First-principles data

At the PBE level, Ga2AlAs3 (Cc) (remark: doubtful: it includes the strain energy of another functional's geometry) shows an energy relative to the Imm2 order of -0.041 meV/atom.
At the revPBE level, HfNb3N4 (C2/c) (remark: doubtful: it includes the strain energy of another functional's geometry) shows an energy relative to the Imm2 order of -6.454 meV/atom.
At the WC level, Ga3PAs2 (Cm) (remark: doubtful: it includes the strain energy of another functional's geometry) shows an energy relative to the Imm2 order of 6.556 meV/atom.
According to HSE06, Al2GaP3 (Cm) (remark: doubtful: it includes the strain energy of another functional's geometry) has an energy relative to the Imm2 order of -0.181 meV/atom.
According to revPBE, TiTaNbN3 (C2/m) (remark: doubtful: it includes the strain energy of another functional's geometry) has an energy relative to the Imm2 order of 2.017 meV/atom.
At the PBEsol level, TiNbVN3 (C2/m) (remark: doubtful: it includes the strain energy of another functional's geometry) shows an energy relative to the Imm2 order of -6.981 meV/atom.
At the WC level, Sc3InAlN5 (C2/m) (remark: doubtful: it includes the strain energy of another functional's geometry) shows an energy relative to the Imm2 order of -15.02 meV/atom.
According to HSE06, PbCd2S3 (P1) (remark: doubtful: it includes the strain energy of another functional's geometry) has an energy relative to the Imm2 order of 8.476 meV/atom.